Simulation summary

When trigonal Hf₂TiS₆ (P-31m) is calculated with HSE, the calculated energy gap is 1.39 eV.

We ran r²SCAN on the (11-20) surface plane of rhombohedral AuCs₅As₂ (R-3m) (9.2 Å thick) and found that its CBM depth below vacuum is 1.73 eV.

When the (100) surface plane of beta-NaFeO2-type magnesium tin nitride (11.8 Å thick) is calculated with HISS, the CBM depth below vacuum is 3.87 eV.

We ran GGA-PBEsol on a neutral vacant O site (6-fold site) in rhombohedral potassium metaborate (R-3c) (relative to the pure elements, supercell of 48 atoms) and found that its formation energy is 6.32 eV.

We ran r²SCAN on the (100) surface plane of tetragonal Ga₂Pd₂La (P4/nmm) (4.4 Å thick) (remark: doubtful) and found that its N(E) within ~0.2 eV of EF is 0.618 states/eV per atom.

We ran GGA-PBEsol on Mg replacing Co in tetragonal dicobalt boride (I4/mcm) (1-in-16 replacement) and found that its a is 4.946 angstrom, its unit cell dimension c is 4.198 angstrom, its average of the 15 shortest interatomic distances from the doping site is 2.493 angstrom and its relative change in volume per atom is 2.104 %.

When monoclinic Pt₃PdLa₄Si₄ (C2) is calculated with BEEF-vdW, the N(E) within ~0.4 eV of EF is 0.661 states/eV per atom.

When a neutral native N interstitial in triclinic Hf₅ScN₅ (P-1) (relative to the pure elements, supercell of 33 atoms) is calculated with HSE (remark: doubtful: it includes the strain energy of another functional's geometry), the formation energy is -3.56 eV.

When monoclinic CoRh₂Ti (C2/m) is calculated with GAM, the magnetization M is 0.58 μ_B/atom.

When Lu substituting for Bi (3-fold site) in pilsenite (Bi4Te3) (R-3m) (1 in 16) is calculated with MACE-MPA-0+D3(BJ) (machine-learned potential), the ΔE_sub is -0.55 eV.

When a neutral Ag vacancy in AgAl (Pmmn) (32-atom cell) is calculated with GGA-PBEsol, the N(E) within ~0.4 eV of EF is 0.266 states/eV per atom.

When monoclinic SnInSr₂ (P2₁/m) is calculated with r²SCAN, the a is 6.636 angstrom, the lattice parameter b is 4.675 angstrom and the unit cell dimension c is 9.646 angstrom.

When the (010) surface plane of monoclinic AuV (P2₁/m) (8.2 Å thick) is calculated with HSEsol+SOC (remark: doubtful: it includes the strain energy of another functional's geometry), the surface energy γ is 1.52 J/m².

When the (010) surface plane of orthorhombic ordered GaP₀.₆Sb₀.₄ (Imm2) (10.1 Å thick) is calculated with r2SCAN+D3(BJ), the CBM depth below vacuum is 4.12 eV.

When Si replacing Al in tetragonal Al₄PtCo₃ (P4/mmm) (1-in-16 replacement) is calculated with HSE, the N(E) within ~0.4 eV of EF is 0.229 states/eV per atom.

When the (100) surface plane of tetragonal TaZr₂Si₂ (P4/mbm) (17.1 Å thick) is calculated with vdW-DF-C09, the N(E) within ~0.2 eV of EF is 0.710 states/eV per atom.